At the DFT-r2SCAN level, TiNiGe in R3m shows a spin polarisation of the current, negative for the minority spin of 0.00 %.